formula & space group & method & work function Φ [eV] \\
\hline
Y$_{5}$Ru$_{2}$(111) surface & C2/c & DFT (r2SCAN) & 2.75 \\